We ran r²SCAN+rVV10 on tetragonal LaAuBi2 (space group P4/nmm, No. 129) and found that its states at Fermi level with spin-orbit coupling is 0.32 per eV per atom.

We ran DFT-r2SCAN on trigonal Ca3Pt9GeB2 (space group P-3m1, No. 164) and found that its states at Fermi level with spin-orbit coupling is 0.28 per eV per atom.